Task: estimate the RPBE ΔSCF on r2SCAN+rVV10 geometries result for a C atom (bonded to 3 H and C; one of 6 alike) of intact adsorbed W(NtBu)2(NMe2)2 on bare Cu(111) (coverage 0.67 per nm²) (remark: not checked against measurements; the hole is probably overscreened in this small cell; a charge-transfer final state, so the main line may lie higher).
Answer: core-level C 1s binding-energy shift (relative to C bonded to 3 H and C in gaseous W(NtBu)2(NMe2)2, after adding the adsorbate-free surface's work function) 0.06 eV

Task: estimate the r2SCAN ΔSCF on r2SCAN+rVV10 geometries result for a C atom (in C4H10O2Sb; bonded to 2 H, O and C; one of 2 alike) of the adsorbed product of the step N-H* + Sb(OEt)3 → N-Sb(OEt)2* + EtOH on Si$_3$N$_4$(0001) (β phase, NH$_2$: 6.0 nm⁻², NH: 6.0 nm⁻²) (coverage 0.67 per nm²) (remark: not checked against measurements; the product may have lower forms; less sure, as electrons probably drifted into a level that the hole pulls down).
Answer: core-level C 1s binding-energy shift (relative to C bonded to 2 H, O and C in gaseous Sb(OEt)3) -1.70 eV and final-state (screening) part of the C 1s shift (relative to C bonded to 2 H, O and C in gaseous Sb(OEt)3) -1.01 eV

Task: estimate the RPBE ΔSCF on r2SCAN+rVV10 geometries result for a C atom (in C8H13Pt; bonded to H and 2 C) of reacted Pt(MeCp)Me3 (split into C8H13Pt (on W) and CH3 (on W)) on uncovered (110) face of tungsten (coverage 0.88 per nm²) (remark: not checked against measurements; other products may be lower).
Answer: core-level C 1s binding-energy shift (relative to C bonded to H, 2 C and Pt in gaseous Pt(MeCp)Me3, a mean over 2 such atoms, after adding the adsorbate-free surface's work function) -1.88 eV

Q: What does RPBE ΔSCF on r2SCAN+rVV10 geometries give for a C atom (bonded to 3 H and Si; one of 5 alike) of intact adsorbed SiMe3(NHSiMe3) on uncovered (110) face of tantalum (coverage 0.81 per nm²) (remark: not checked against measurements; the hole is probably overscreened in this small cell; a charge-transfer final state, so the main line may lie higher)?
A: The core-level C 1s binding-energy shift (relative to C bonded to 3 H and Si in gaseous SiMe3(NHSiMe3), after adding the adsorbate-free surface's work function) is 0.27 eV.

Task: estimate the HSE06 ΔSCF on r2SCAN+rVV10 geometries result for a C atom (bonded to H and 2 C, and to Ge of the surface; one of 2 alike) of intact adsorbed Ru(EtCp)2 on bare Ge(100) p(2×2) surface with tilted dimers (coverage 0.78 per nm²) (remark: not checked against measurements; partly dissociated, with a bond stretched by over 18%).
Answer: core-level C 1s binding-energy shift (relative to C bonded to H, 2 C and Ru in gaseous Ru(EtCp)2, the lower in binding energy of 2 such) -0.69 eV

Q: What does PBEsol ΔSCF on r2SCAN+rVV10 geometries give for a C atom (in C8H20N2Si; bonded to H, N and C, and to 3 Mo of the surface) of reacted SiH2(NEt2)2 (split into C8H21N2Si (on Mo) and H (on Mo)) on bare Mo(110) (coverage 0.65 per nm²) (remark: not checked against measurements; other products may be lower)?
A: The core-level C 1s binding-energy shift (relative to C bonded to 2 H, N and C in gaseous SiH2(NEt2)2, after adding the adsorbate-free surface's work function) is -1.06 eV.

Q: What does HSE06 ΔSCF on r2SCAN+rVV10 geometries give for a C atom (in C6H18HfMgN3O; bonded to 3 H and N; one of 6 alike) of the adsorbed product of the step Mg-O-H* + Hf(NMe2)4 → Mg-O-Hf(NMe2)3* + HNMe2 (earlier: MgCp2 binds at O-H and loses Cp as CpH, then H2O replaces the grafted group's Cp with OH, releasing CpH) on OH-terminated α-cristobalite SiO$_2$(101) bearing 4.9 single Si–OH groups per square nanometer (coverage 0.61 per nm²) (remark: not checked against measurements; the product may have lower forms)?
A: The core-level shift of C 1s, referenced to C bonded to 3 H and N in isolated Hf(NMe2)4, mean of 8 such atoms is 0.54 eV.

Task: estimate the r2SCAN ΔSCF on HSE06 geometries result for a C atom (bonded to 1 C at 1.51 Å and 3 Si at 1.94 to 1.98 Å; 1.6 Å from the defect's centre; 6.3 Å into the 4H-SiC from the interface at the Si face (0001) of 4H-SiC) at a Si vacancy (charge +2; 5.8 Å into the 4H-SiC from the interface at the Si face (0001) of 4H-SiC) in a stack of SiO2 on the polar faces of 4H-SiC (remark: atoms' shifts narrowly missed their lab check; one small model of the interface; atoms move off their sites).
Answer: C 1s binding energy minus its average over interior sites of the 4H-SiC without the defect 1.78 eV

Task: estimate the r2SCAN ΔSCF on r2SCAN+rVV10 geometries result for a C atom (bonded to 3 H and C) of intact adsorbed EtSH on chlorinated rutile TiO2(110), with 2.6 terminal Cl and 2.6 bridging Cl per nm² (coverage 0.87 per nm²) (remark: not checked against measurements).
Answer: C 1s core-electron binding energy shift (ΔCEBE) from C bonded to 3 H and C in an isolated EtSH molecule -0.22 eV, initial-state part of the C 1s shift (relative to C bonded to 3 H and C in gaseous EtSH) 1.08 eV and final-state (screening) part of the C 1s shift (relative to C bonded to 3 H and C in gaseous EtSH) -1.30 eV

Task: estimate the PBEsol ΔSCF on r2SCAN+rVV10 geometries result for a C atom (in C2H6Al; bonded to 3 H and Al; one of 2 alike) of reacted AlMe3 (split into C2H6AlBr (with Br from the slab, with no bond to the surface) and CH3 (on Si)) on Br–Si(100)(2×1) with one Si–Br bond per dimer atom (coverage 0.85 per nm²) (remark: not checked against measurements; other products may be lower).
Answer: C 1s core-level shift with respect to C bound to 3 H and Al in gaseous TMA -0.83 eV

Task: estimate the HSE06 ΔSCF on r2SCAN+rVV10 geometries result for a C atom (bonded to H, 2 C and Zr; one of 2 alike) of intact adsorbed ZrCp(NMe2)3 on hydroxylated monoclinic ZrO2(-111), with 4.5 bridging OH per nm² (coverage 0.75 per nm²) (remark: not checked against measurements; partly dissociated, with a bond stretched by over 18%; a bond of the surface opens).
Answer: C 1s core-level shift (CLS) vs. C bonded to H, 2 C and Zr in gas-phase ZrCp(NMe2)3 -1.61 eV

Task: estimate the PBEsol ΔSCF on r2SCAN+rVV10 geometries result for a C atom (bonded to 3 H and Si; one of 2 alike) of intact adsorbed SiMe2Cl2 on clean (010) face of orthorhombic NiSi (Pnma, shortest axis b) (coverage 0.89 per nm²) (remark: not checked against measurements; the thin slab distorts; the surface is metastable, as it has a lower form; at best metastable, as a reacted form is lower; the hole is probably overscreened in this small cell).
Answer: core-level C 1s binding-energy shift (relative to C bonded to 3 H and Si in gaseous SiMe2Cl2, after adding the adsorbate-free surface's work function) -0.89 eV

Q: What does r2SCAN ΔSCF on r2SCAN+rVV10 geometries give for a C atom (bonded to H and 2 C, and to Ru of the surface; one of 4 alike) of intact adsorbed HfCp2Cl2 on uncovered (0001) face of ruthenium (coverage 0.99 per nm²) (remark: not checked against measurements; partly dissociated, with a bond stretched by over 18%)?
A: The core-level C 1s binding-energy shift (relative to C bonded to H, 2 C and Hf in gaseous HfCp2Cl2, after adding the adsorbate-free surface's work function) is -1.31 eV, the initial-state part of the C 1s shift (relative to C bonded to H, 2 C and Hf in gaseous HfCp2Cl2, after adding the adsorbate-free surface's work function) is 1.21 eV and the final-state (screening) part of the C 1s shift (relative to C bonded to H, 2 C and Hf in gaseous HfCp2Cl2, after adding the adsorbate-free surface's work function) is -2.52 eV.

Q: What does all-electron r2SCAN ΔSCF on r2SCAN+rVV10 geometries give for a C atom (bonded to 3 H and N) of gaseous methylhydrazine (MeNHNH2) (isolated molecule)?
A: The C 1s BE shift from C with 4 bonded H neighbors in CH$_4$ vapor is 0.73 eV.

Task: estimate the PBEsol ΔSCF on r2SCAN+rVV10 geometries result for a C atom (in a molecule with no bond to the surface; bonded to 3 H and C; one of 2 alike) of intact adsorbed SiMe3(NEt2) on amorphous Al$_2$O$_3$ surface with OH at an areal density of 7.2 nm⁻² (coverage 0.90 per nm²) (remark: not checked against measurements; one small patch, and a learned potential made the glass; the surface is metastable, as it has a lower form).
Answer: core-level C 1s binding-energy shift (relative to C bonded to 3 H and C in gaseous SiMe3(NEt2)) -0.50 eV

Q: What does r2SCAN ΔSCF on r2SCAN+rVV10 geometries give for a C atom (in C12H15HfO; bonded to 3 H and C; one of 2 alike) of the adsorbed product of the step O-Hf(MeCp)2(OMe)* + H2O → O-Hf(MeCp)2(OH)* + MeOH (earlier: Hf(MeCp)2Me(OMe) binds at O-H and loses Me as CH4) on hydroxyl-covered monoclinic HfO$_2$($\bar{1}$11) with OH densities of 2.3 nm⁻² (terminal) and 2.3 nm⁻² (bridging) (coverage 0.76 per nm²) (remark: not checked against measurements; the product may have lower forms)?
A: The core-level C 1s binding-energy shift (relative to C bonded to 3 H and C in gaseous Hf(MeCp)2Me(OMe)) is -0.16 eV.